Q: What does vdW-DF3-opt1 give for v(Nb)^{×} (next to 8 Ge and 2 Si) in Ti2Nb2Ge7Si (C2, no. 5) (24-atom supercell, referenced to the pure elements) (remark: doubtful: it includes the strain energy of another functional's geometry)?
A: The formation energy E_f is 2.66 eV.

Task: estimate the r2SCAN result for v(Si)^{×} in Zr6MnSi2 (P31m, no. 157) (27-atom supercell, referenced to the pure elements).
Answer: formation energy E_f 3.42 eV

Q: What does r2SCAN give for v(W)^{×} (next to 4 Ta and 4 W) in Ta4W3 (I4/mmm, no. 139) (W-rich environment, 35 atoms per supercell)?
A: The formation energy E_f is 3.91 eV.

Task: estimate the PBEsol result for He(i)^{×} in AuInSn (F-43m, no. 216) (24-atom supercell, referenced to the pure elements).
Answer: formation energy E_f 0.47 eV

Q: What does PBEsol give for v(Ba)^{×} in BaPd2PSb (I4/mmm, no. 139) (30-atom supercell, referenced to the pure elements)?
A: The formation energy E_f is 4.24 eV.

Task: estimate the MACE-MPA-0 (machine-learned potential) result for Ir(i)^{×} in Y4RuIr2 (R-3m, no. 166) (28-atom supercell, referenced to the pure elements).
Answer: formation energy E_f -0.80 eV

Q: What does r2SCAN+rVV10 give for v(Se)^{×} (site 1 of 2) in ordered ScTe0.25Se0.75 (Pmmm, no. 47) (32-atom supercell, referenced to the pure elements)?
A: The formation energy E_f is 4.14 eV.

Q: What does MACE-MPA-0 (machine-learned potential) give for B(i)^{×} in Cu6InO8Cl (Fm-3m, no. 225) (32-atom supercell, referenced to the pure elements)?
A: The formation energy E_f is -3.20 eV.

Task: estimate the PBEsol result for v(Hf)^{×} (13-fold site) in Hf6PtIn2 (P-62m, no. 189) (27-atom supercell, referenced to the pure elements).
Answer: formation energy E_f 2.37 eV

Q: What does AM05 give for a neutral Ga-on-In antisite (site 2 of 5) in In5GaP2As4 (P3m1) (36-atom cell, from the pure elements) (remark: doubtful: it includes the strain energy of another functional's geometry)?
A: The formation energy E_f is -0.26 eV.

Task: estimate the HSE06 result for v(O)^{×} in SrPb2O2Cl2 (C2/m, no. 12) (28-atom supercell, referenced to the pure elements) (remark: doubtful: it includes the strain energy of another functional's geometry).
Answer: formation energy E_f 3.76 eV

Q: What does HSE06 give for Na(i)^{×} in CsNaPb2Br6 (R3, no. 146) (30-atom supercell, referenced to the pure elements) (remark: doubtful: it includes the strain energy of another functional's geometry)?
A: The formation energy E_f is -0.17 eV.

Q: What does r2SCAN give for O(i)^{×} in Hf3CrAl2C2 (P3m1, no. 156) (32-atom supercell, referenced to the pure elements)?
A: The formation energy E_f is -4.36 eV.

Q: What does SevenNet-0 (machine-learned potential) give for a neutral Li-on-Nb antisite in LiBa3Nb2O9 (P-3m1) (30-atom cell, from the pure elements)?
A: The formation energy E_f is 10.87 eV.

Q: What does LDA give for a neutral In vacancy (10-fold site) in NiIn5 (I4/mcm) (24-atom cell, In-rich) (remark: doubtful: it includes the strain energy of another functional's geometry)?
A: The formation energy E_f is 0.81 eV.

Task: estimate the PET-OMat-S (machine-learned potential) result for a neutral Gd vacancy in GdOs2 (P63/mmc) (36-atom cell, Gd-rich).
Answer: formation energy E_f 3.49 eV

Q: What does PET-MAD-S 1.6 (machine-learned potential) give for v(Ca)^{×} in SrCa2Au (P4/mmm, no. 123) (32-atom supercell, referenced to the pure elements)?
A: The formation energy E_f is 1.30 eV.

Task: estimate the r2SCAN result for Fe(Ni)^{×} in MnFe2Ni (P-6m2, no. 187) (36-atom supercell, referenced to the pure elements).
Answer: formation energy E_f -0.02 eV

Task: estimate the MACE-MPA-0 (machine-learned potential) result for He(i)^{×} in BaPt4In (F-43m, no. 216) (24-atom supercell, referenced to the pure elements) (remark: doubtful).
Answer: formation energy E_f 0.33 eV

Q: What does r2SCAN+rVV10 give for v(Nb)^{×} (site 2 of 2) in Nb2WSe2Te4 (P3m1, no. 156) (36-atom supercell, referenced to the pure elements)?
A: The formation energy E_f is 2.45 eV.

Task: estimate the r2SCAN+D3(BJ) result for v(Zn)^{×} (site 2 of 2) in MgSn3Zn2O6 (Cm, no. 8) (24-atom supercell, referenced to the pure elements).
Answer: formation energy E_f 4.51 eV

Task: estimate the MACE-MPA-0 (machine-learned potential) result for Zr(Au)^{×} in ZrAuInSn (Pmmm, no. 47) (32-atom supercell, referenced to the pure elements).
Answer: formation energy E_f 0.65 eV

Task: estimate the MACE-MPA-0 (machine-learned potential) result for Hf(i)^{×} in Tl2PbHfS4 (C2/c, no. 15) (32-atom supercell, referenced to the pure elements).
Answer: formation energy E_f 0.93 eV

Q: What does PBEsol give for a neutral O vacancy in CuCr2O4 (Fd-3m) (28-atom cell, from the pure elements)?
A: The formation energy E_f is 4.61 eV.

Task: estimate the r2SCAN result for K(i)^{×} in K4Cu2AsSb (Amm2, no. 38) (32-atom supercell, referenced to the pure elements).
Answer: formation energy E_f 1.89 eV

Q: What does SevenNet-l3i5 (machine-learned potential) give for v(Al)^{×} in Ti2Al (P-62m, no. 189) (Al-rich environment, 36 atoms per supercell)?
A: The formation energy E_f is 2.36 eV.

Q: What does r2SCAN+rVV10 give for Sc(Cr)^{×} (site 2 of 2) in ScVCr2O6 (R3, no. 146) (40-atom supercell, referenced to the pure elements) (remark: doubtful: it includes the strain energy of another functional's geometry)?
A: The formation energy E_f is -3.31 eV.

Task: estimate the PBEsol result for v(Ga)^{×} (site 2 of 3) in Ga3Al5P7As (R3m, no. 160) (48-atom supercell, referenced to the pure elements).
Answer: formation energy E_f 4.56 eV

Task: estimate the PBEsol result for H(i)^{×} in Zr2TiPdNi3As4 (P1, no. 1) (33-atom supercell, referenced to the pure elements).
Answer: formation energy E_f 0.37 eV

Task: estimate the TM result for v(Te)^{×} (site 3 of 3) in Pb4SnSe2Te3 (Imm2, no. 44) (30-atom supercell, referenced to the pure elements) (remark: doubtful: it includes the strain energy of another functional's geometry).
Answer: formation energy E_f 2.18 eV

Task: estimate the PBEsol result for v(Zn)^{×} in Sc2Zn3Al (P63/mmc, no. 194) (36-atom supercell, referenced to the pure elements).
Answer: formation energy E_f 1.71 eV

Q: What does r2SCAN give for v(Te)^{×} (5-fold site) in CaLa6Te8 (I4/mmm, no. 139) (30-atom supercell, referenced to the pure elements)?
A: The formation energy E_f is 4.58 eV.